crystal, case, theory, remark, log10 uptake rate on Mo(110) minus log10 uptake rate on SiO2 at 250 °C, log10 uptake rate on Mo(110) minus log10 uptake rate on SiO2 at 400 °C, log10 uptake rate on Mo(110) minus log10 uptake rate on SiO2 at 550 °C
bare Mo(110) versus amorphous SiO2 with 4.1 OH per nm², "initial uptake of MoCl5 after the inhibitor imidazole (100 Pa; a layer with a one-molecule gap in each cell wherever it stays), precursor at 10 Pa", transition-state theory on optB88-vdW//r²SCAN+rVV10 (no better than guessing on published processes), "r2SCAN+rVV10 missed its lab check on sticking probabilities; first steps on ideal surfaces, not a film's selectivity; one patch of a glass that a learned potential made; the slab has a lower form; this approach missed its lab check on selectivity; uptake on Mo(110) may be too high; uptake on SiO2 may be too low", 0.0, 0.4, 1.0